Crystal  Symmetry  Functional  Volume [Å3/atom]
monoclinic Sn4S2SeTe  C2/m, monoclinic  LDA  25.5